{"compound": "BaMgSiS4", "space_group": "P21/m", "system": "Al substituting for Mg, 1 in 4", "method": "DD-r²SCANH", "computed energy of the lowest unoccupied state relative to the highest occupied state [eV]": 1.958, "net spin magnetization integrated over the cell [μB]": 1, "maximum local spin moment [μB]": 0.301}
{"compound": "ZnHgSSe", "space_group": "Pm", "system": "Sb atom occupying a Zn lattice site (site 1 of 3), substituted fraction x = 1/6", "method": "BEEF-vdW", "computed energy of the lowest unoccupied state relative to the highest occupied state [eV]": 0.000}
{"compound": "stannite-type SnCdCu2Te4", "system": "S atom occupying a Te lattice site, 25% S-doped", "method": "HSE06", "computed energy of the lowest unoccupied state relative to the highest occupied state [eV]": 0.710}
{"compound": "Ga8P3As4Sb", "space_group": "Pm", "system": "Se substituting for As (site 2 of 4), 1 in 8", "method": "PBEsol+D3(BJ)", "computed energy of the lowest unoccupied state relative to the highest occupied state [eV]": 0.000}
{"compound": "Ga3In3As2Sb4", "space_group": "Pmm2", "system": "Ge atom occupying a Ga lattice site (site 1 of 3), substituted fraction x = 1/6", "method": "r²SCAN+D3(BJ)", "computed energy of the lowest unoccupied state relative to the highest occupied state [eV]": 0.000}
{"compound": "RhSbSe4", "system": "P substituting for Se (next to 1 Rh and 2 Sb) in a sheet, 1 in 24", "method": "HISS", "computed energy of the lowest unoccupied state relative to the highest occupied state [eV]": 0.941, "net spin magnetization integrated over the cell [μB]": 1, "maximum local spin moment [μB]": 0.335}
{"compound": "Al4InP4Sb", "space_group": "R3m", "system": "neutral Sb monovacancy, periodic cell with 40 atoms", "method": "optB86b-vdW", "computed energy of the lowest unoccupied state relative to the highest occupied state [eV]": 0.000}
{"compound": "Ra2TeF2", "space_group": "I4/mmm", "system": "Sb atom occupying a Te lattice site, substituted fraction x = 1/5", "method": "r²SCAN+D3(BJ)-ATM", "remark": "doubtful: the cell's symmetry or starting geometry may have kept it from a lower structure", "computed energy of the lowest unoccupied state relative to the highest occupied state [eV]": 0.000}